Computed values

r2SCAN+rVV10 gives a Cu atom (in C5H7CuO2; bonded to 2 O, and to 2 Si of the surface) of the adsorbed product of the step Si-H* + Cu(acac)2 → Si-Cu(acac)* + Hacac on hydrogen-passivated Si(100)-2×1 surface with a single H on every dimer atom (surface coverage 0.85 nm⁻²) (remark: the product may have lower forms) a shortest bond length Cu-O of 1.92 Å, a longest bond length Cu-O of 1.93 Å, a shortest bond length Cu-Si (to the surface) of 2.20 Å, a longest bond length Cu-Si (to the surface) of 2.47 Å and a height above the adsorbate-free surface's top heavy atom of 1.0 Å.
r2SCAN+rVV10 gives a shorted metal-ferroelectric-metal structure of Pca2_1 Hf₀.₅Zr₀.₅O₂(001) with W(110) as top and bottom electrodes (8 cation planes thick, ordered alloy, bcc W strained to fit the film, abrupt single-domain model, polarization counted from cubic fluorite, polarized from bottom to top, with one added H atom in the top electrode, one per 79 Å², neutral cell, planes counted from the interface that the polarization points away from) (remark: not checked against measurements) a mean cation Bader charge in cation plane 1 of 2.45 e, a mean cation Bader charge in cation plane 2 of 2.67 e, a mean cation Bader charge in cation plane 3 of 2.67 e, a mean cation Bader charge in cation plane 4 of 2.67 e, a mean cation Bader charge in cation plane 5 of 2.67 e and a mean cation Bader charge in cation plane 6 of 2.67 e.
transition-state theory on HSE06-D3(BJ)//r2SCAN+rVV10 gives the reaction O-H* + TiCl4 → O-TiCl3* + HCl (first ligand exchange) on hydroxylated monoclinic-phase ZrO₂(1̄11) at 2.3 terminal OH, 2.3 bridging OH and 2.3 H₂O per nm² (calculated in a cell of 1.33 square nanometers) (remark: r2SCAN+rVV10 missed its lab check on barriers; a lower path may exist; other bonds change too) a log10 of the rate constant of crossing the barrier in s⁻¹ (from the adsorbed state, 100 °C) of 0.9, a log10 of the rate constant of crossing the barrier in s⁻¹ (from the adsorbed state, 200 °C) of 3.4, a log10 of the rate constant of crossing the barrier in s⁻¹ (from the adsorbed state, 300 °C) of 5.0 and a log10 of the rate constant of crossing the barrier in s⁻¹ (from the adsorbed state, 400 °C) of 6.1.
harmonic transition-state theory on optB88-vdW//rev-vdW-DF2 predicts that the decomposition of surface-bound CH₂C(O)CHC(CH₂)O to surface-bound CH₂C(O)CHC(CH)O and hydrogen adatom on Rh(100) (remark: the same calculation in rev-vdW-DF2 missed its lab check on barriers) has a log10 of the forward rate constant in s⁻¹ (200 °C) of 5.4, a log10 of the forward rate constant in s⁻¹ (300 °C) of 6.8, a log10 of the forward rate constant in s⁻¹ (400 °C) of 7.8 and a log10 of the backward rate constant in s⁻¹ (300 °C, per site at unit coverages) of 8.0.
r2SCAN+rVV10 predicts that the etch step F(g) → F (on the site's own C), with the surface's C-C parted (the first reaction of F• near the C-C back bond of (*C)2(*CF)CF) on dimerized diamond(100)-(2×1) surface with a full monolayer of F, one per dimer atom (simulation cell with a 1.01 nm² cross-section parallel to the surface) (remark: not checked against measurements) has an adsorption energy before reaction (negative if bound) of -0.11 eV and a reaction energy (from the separated reactants to the product) of 1.04 eV.
rev-vdW-DF2 with spin-orbit coupling predicts that an antiparallel CdCl₂/GaSe heterobilayer with AbbA CbA stacking (CdCl₂ on top) (atomic planes listed from the bottom, A/B/C for anions, layers strained to share one in-plane unit cell) (remark: not checked against measurements) has a valence band maximum relative to the vacuum above (at 0.25 of the way from Γ to K) of -5.893 eV, a share of the valence band maximum on layer 1 from the bottom of 96 %, a share of the valence band maximum on layer 2 from the bottom of 4 %, a conduction band minimum relative to the vacuum above (at Γ) of -4.364 eV, a share of the conduction band minimum on layer 1 from the bottom of 52 % and a share of the conduction band minimum on layer 2 from the bottom of 48 %.
HSE06//r2SCAN+rVV10 predicts that the reaction 1/2 O2(g) → O(surface) on initially unpassivated InP(110) with oxygen adsorbed to an areal density of 24.5 atoms/nm² (simulation cell with a 1.47 nm² cross-section parallel to the surface) (remark: r2SCAN+rVV10 missed its lab check on metals; a rebuilt layer, which a real surface needn't reach) has a mean reaction energy (from zero up to this coverage) of -2.88 eV and a mean reaction energy (from 16.3 per nm² up to this coverage) of -2.77 eV.
PBE0-D3(BJ)/SMD//B3LYP-D4 predicts that Si–Ge bond oxidation by peracetic acid in water (Si(OH)₃–Ge(GeH₃)₃ cluster model of SiGe) (microsolvated by 3 additional H2O, c(etchant) = 1 mol/L, oxidation in multiple steps) (remark: this method missed its lab check) has a Gibbs energy of the reactant complex relative to the separated reactants (25 °C) of 11.7 kJ/mol, a Gibbs energy of the first transition state relative to the separated reactants (Si-O forms and H transfer, 25 °C) of 67.0 kJ/mol, a Gibbs energy of the first intermediate relative to the separated reactants (adduct, 25 °C) of 63.8 kJ/mol, a Gibbs energy of the second intermediate relative to the separated reactants (adduct, 25 °C) of 39.1 kJ/mol, a Gibbs energy of the third transition state relative to the separated reactants (Ge-O forms, Si-Ge breaks, O-O breaks and H transfer, 25 °C) of 57.4 kJ/mol and a Gibbs energy of the product complex relative to the separated reactants (25 °C) of -433.7 kJ/mol.